## bare β-Mo2N (001) surface
r²SCAN on r²SCAN+rVV10 geometries results
vacuum work function: 3.67 eV

## V_O–N complex near the a-HfO2/a-InGa3Zn2O8 interface, 0.1 Å into the amorphous HfO2 from interface 2
HISS results
remark: one site in one model; includes a wider rearrangement of the stack; not checked against measurements
binding energy of N relative to a free N atom (positive if bound), charge state +1 before and after binding: 4.22 eV

## an isolated pair of neutral F and Rh atoms, lowest electronic state found, relative to the separate atoms
scalar-relativistic LDA results
remark: not checked against measurements
two-body interaction energy at 0.2 Å separation: 7640.3 eV
two-body interaction energy at 0.25 Å separation: 4731.8 eV
two-body interaction energy at 0.3 Å separation: 3075.4 eV
two-body interaction energy at 0.35 Å separation: 2096.8 eV
two-body interaction energy at 0.4 Å separation: 1490.5 eV
two-body interaction energy at 0.45 Å separation: 1089.0 eV

## L12 scandium trialuminide, In_Sc
PBEsol results
remark: not checked against measurements
defect relaxation volume: 9.7 Å3
formation energy sensitivity to equibiaxial tensile strain in the (001) plane, ∂E_form/∂ε: -87 meV/%
formation energy change per unit tensile strain under [100] uniaxial stress: -36 meV/%